trigonal Lu3PBi2 [P-3m1], ε_biax = -1.5% in the (0001) plane
functional: DFT-r2SCAN
DOS within ~0.2 eV of E_F: 0.203 states/eV per atom
ΔE vs. the undeformed cell: 5.144 meV per atom
average in-plane normal stress (+ tensile, − compressive): -1.747 GPa

tetragonal NbAu4 [I4/m]
functional: DFT (LDA)
DOS within ~0.2 eV of E_F: 0.917 states/eV per atom

monoclinic La2Sc4As2S [Cm]
functional: DFT (LDA)
DOS within ~0.2 eV of E_F: 0.997 states/eV per atom

1T-niobium(IV) selenide [P-3m1]
functional: r2SCAN+rVV10
DOS within ~0.2 eV of E_F: 0.607 states/eV per atom
average v_F: 4.513 10⁵ m/s

monoclinic cobalt disilicide [C2/m]
functional: DFT-HSE06
DOS within ~0.2 eV of E_F: 0.263 states/eV per atom

NbMo7 [P4/mmm], at 5 GPa
functional: MS0
DOS within ~0.2 eV of E_F: 0.503 states/eV per atom

GaSc2B2P4N [Imm2]
functional: DFT-PBEsol
DOS within ~0.2 eV of E_F: 0.158 states/eV per atom

Zr8W [I4/mmm]
functional: HISS
DOS within ~0.2 eV of E_F: 1.291 states/eV per atom

tetragonal Ti3Ni2Zn [P4/mmm]
functional: rVV10
DOS within ~0.2 eV of E_F: 1.361 states/eV per atom

Fe5Co2Pt [R3m], +4.5% biaxial strain in the (0001) plane
functional: DFT-PBEsol
DOS within ~0.2 eV of E_F: 0.982 states/eV per atom
electron spin polarization in an energy window around E_F: -68.12 %
maximum local spin moment: 2.797 μB
ΔE vs. the undeformed cell: 58.65 meV per atom
average in-plane normal stress (+ tensile, − compressive): 16.39 GPa

orthorhombic RuNiCu5Al [Pmm2]
functional: DFT (LDA)
DOS within ~0.2 eV of E_F: 0.765 states/eV per atom

trigonal Fe3Pt2Ni [P3m1]
functional: optB86b-vdW
DOS within ~0.2 eV of E_F: 1.057 states/eV per atom
electron spin polarization in an energy window around E_F: -64.13 %
maximum local spin moment: 2.832 μB

cubic Ir7In [Fm-3m]
functional: DFT (LDA)
remark: doubtful
DOS within ~0.2 eV of E_F: 0.781 states/eV per atom

MoNi5 [Cmmm]
functional: DFT-PBEsol
DOS within ~0.2 eV of E_F: 0.924 states/eV per atom

monoclinic ScBN2 [C2/m], -1% [100] uniaxial strain
functional: rev-vdW-DF2
DOS within ~0.2 eV of E_F: 0.090 states/eV per atom

trigonal RhAgCuAl5 [P3m1]
functional: DFT-PBEsol
DOS within ~0.2 eV of E_F: 0.344 states/eV per atom